DFT results

At the PBEsol + Boltzmann transport with a constant mean free path level, Hf<sub>5</sub>P<sub>7</sub>Pd<sub>9</sub> [Amm2] (at the r2SCAN equilibrium geometry, lattice constants ordered a < c < b) (remark: not checked against measurements) shows a three-axis average of the transverse orbital MR at a field-mean free path product of 100 T nm of 3.4 %, a three-axis average of the transverse orbital MR at a field-mean free path product of 1000 T nm of 74 %, a longitudinal orbital MR (three-axis average, field × mean free path = 100 T nm) of 1.3 % and a longitudinal orbital MR (three-axis average, field × mean free path = 1000 T nm) of 25 %.

According to LAK + Boltzmann transport with a constant mean free path, Ni<sub>3</sub>Ta [Pmmn] (at the r2SCAN equilibrium geometry, lattice constants ordered a < c < b) (remark: the same calculation in r2SCAN missed its lab check; so anisotropic that a polycrystal's value can lie far from the mean) has a low-field Hall coefficient R<sub>0</sub> for H ∥ a at T = 295 K of 3.29 ×10⁻¹⁰ m³/C, a weak-field ordinary Hall coefficient at 295 K with the magnetic field along the b axis of -0.252 ×10⁻¹⁰ m³/C, a weak-field ordinary Hall constant at 295 K for a c-axis field (positive if hole-like) of 0.097 ×10⁻¹⁰ m³/C and a direction-averaged ordinary low-field Hall coefficient R<sub>H</sub> at 295 K (negative for electrons) of 1.04 ×10⁻¹⁰ m³/C.

According to r2SCAN-D4/SMD//B3LYP-D4, the aqueous cleavage of the Si-O bond of Si(CH2SiH3)(OH)2-OSiH3 (a cluster model of a low-k film or a silane's monolayer) by HF with H3O⁺ (with 3 extra water molecules treated explicitly, 1 mol L⁻¹ preassembled etchant, via an associative pathway) (remark: this method missed its lab check) has a Gibbs free energy of the reactant complex relative to the separated reactants at 25 °C of 14.9 kJ/mol, a Gibbs free energy of the first transition state (Si-F bond formation and 3 H transfers) relative to the separated reactants at 25 °C of 70.8 kJ/mol, a relative Gibbs energy of intermediate 1 (adduct, 25 °C, separated reactants = 0) of 31.3 kJ/mol, a relative Gibbs energy of the adduct INT2 (25 °C, separated reactants as zero) of 26.4 kJ/mol, a Gibbs free energy of TS3 (H transfer) relative to the separated reactants at 25 °C of 46.6 kJ/mol and an Int3 adduct free energy vs. free reactants (25 °C) of 45.3 kJ/mol.

According to r2SCAN, a single H trapped at an O vacancy in amorphous In–Ga–O with an In:Ga cation ratio of 1:5 (defect charge 0, H bridging Ga and In at 1.57 and 2.10 Å respectively, H to nearest O 2.56 Å) (remark: a learned potential made the glass) has a q<sub>Bader</sub>(H) of -0.42 e.

According to PBE0-D3(BJ)//ωB97X-D3(BJ), the bimolecular gas-phase exchange RuCl4 + BH3 → RuHCl3 + BH2Cl (remark: not checked against measurements; a ground state's spin is unsure) has a Δ<sub>r</sub>H(298 K) of -82.4 kJ/mol.

According to rev-vdW-DF2//r2SCAN+rVV10, the reaction SbH3(g) → SbH2* + H* (dissociative adsorption) at the two atoms of one dimer (bare Si and bare Si) on otherwise Cl-covered Si(001)-2×1 (2.36 nm² cell) (remark: r2SCAN+rVV10 missed its lab check on barriers) has an E<sub>a</sub> (from the adsorbed state) of 0.42 eV, an E<sub>TS</sub> relative to the separated reactants of -0.64 eV and a reverse activation energy of 1.98 eV.

According to LDA, HfO<sub>2</sub> (polar orthorhombic Pca2₁) doped with Pb on 3.12% of the cation sublattice and charge-balanced by vacancies on 1.56% of O sites (σ = 0, Hf<sub>31</sub>PbO<sub>63</sub> SQS (one configuration), homogeneous P reversal through Pbcm, O anions traversing the metal planes) (remark: not checked against measurements) has a barrier height for polarization switching of 156.6 meV per formula unit, an E<sub>reversed</sub> − E<sub>initial</sub> (dopants fixed in place) of 0.0 meV per formula unit and a c-axis spontaneous polarization, half the polarization change on switching of 65.7 μC/cm2.

At the r2SCAN level, O-substituted wurtzite GaN (anion-site fraction 6.25%) with compensating cation vacancies (cation-site fraction 2.08%) (supercell of Ga<sub>47</sub>N<sub>45</sub>O<sub>3</sub>, σ<sub>ij</sub> = 0 for all components) (remark: not checked against measurements) shows an electromechanical coupling factor kt² of 1.4 %.